First-principles data

Task: estimate the MACE-MPA-0 (machine-learned potential) result for Bi replacing Sb (site 3 of 3) in monoclinic Ga₆AlAs₄Sb₃ [Cm, #8] (1 in 9).
Answer: substitutional energy 0.5 eV

Q: What does PBEsol give for Cd replacing Ca in tetragonal CaCuBN [P4/nmm, #129] (1 in 8)?
A: The substitutional energy is 3.9 eV.

Q: What does SevenNet-0 (machine-learned potential) give for Ni replacing Zn in rhombohedral VZn₃Ga₃ [R-3m, #166] (1 in 12)?
A: The substitutional energy is -0.4 eV.

Q: What does r²SCAN+SOC give for La replacing Ba in rhombohedral Ba₃SrAs [R-3m, #166] (1 in 21) (remark: doubtful: it includes the strain energy of another functional's geometry)?
A: The substitutional energy is 0.2 eV.